First-principles data

Q: What does r2SCAN give for Ni$_{3}$Nb$_{2}$Mg [P4/mmm] (on the lattice of MgNb2Ir3) (remark: without LO-TO splitting)?
A: The highest optical phonon frequency at Γ is 199 1/cm.

Task: estimate the MACE-MPA-0 (machine-learned potential) result for Co$_{3}$GeAl$_{2}$ [P4/mmm] (remark: without LO-TO splitting).
Answer: highest optical phonon frequency at Γ 363 1/cm

Task: estimate the PBEsol result for YPd7 [Fm-3m].
Answer: VRH Poisson's ratio 0.356, longitudinal wave velocity of the polycrystalline aggregate 4.681 km/s, transverse elastic wave velocity in the polycrystal 2.213 km/s and Debye characteristic temperature from elastic data 296.9 K

Q: What does r2SCAN give for Sn$_{2}$Pb$_{2}$Se$_{2}$TeS [Cm] (-0.8% uniaxial strain along [010]) (remark: doubtful: the cells may differ in a second way, such as a distortion that only some of them made, so their differences needn't come from the stated change)?
A: The atomic volume is 29.2 A^3/atom.